magnesium indium nitride (Mg₆In₂N) in Fm3̄m, #225, (111) slab, 10.2 Å film by r²SCAN -> work function 3.83 eV